Calculated properties

According to r2SCAN with HSE06 band edges, Nb on Zr's site in SrZr(PO4)2 in P-1 has a unpaired electrons (charge +1) of 0.00, a unpaired electrons (charge 0) of 1 and a unpaired electrons (charge -1) of 2.